Within perturbation theory (r2SCAN), Ga2TeSe2 (space group I41md) is found to have an AMSET input high-frequency relative permittivity of 6.4. Within HSE06, Ag2MnSiSe4 (space group Pc) is found to have a calculated direct band gap of 2.32 eV. CaAgZn (space group C2/m) was studied in the RPA on formation and cohesion (on r2SCAN's orbitals), where its RPA formation energy equals -0.25 eV per atom and its cohesive energy in the random-phase approximation equals 2.05 eV per atom. CdBe4Te5 (space group I-4) (temperature: 300, mass of: Cd, mass: 24.3) was studied in Boltzmann equation in r2SCAN+rVV10, with Cd's mass set to 24.3, where its share of κ_lat due to interband phonon tunnelling at 300 K (r2SCAN, Boltzmann equation, mass substitution on one element) equals 0.44 %, its r2SCAN BTE 4ph share of heat-carrying phonon scattering at T = 300 K with mass substitution on one element equals 10.4 %, its phonon mean free path at 50% cumulative lattice thermal conductivity at 300 K (BTE, r2SCAN, one element's mass changed) equals 129.8 nm, its BTE-calculated LTC along the a axis at 300 K using r2SCAN with one element assigned a different mass equals 22.78 W/m·K, its b-axis lattice thermal conductivity at 300 K (BTE, r2SCAN) with the atomic mass of one element changed equals 22.78 W/m·K and its κ_ph ∥ c (300 K, phonon BTE, DFT-r2SCAN, modified mass for one element) equals 22.29 W/m·K.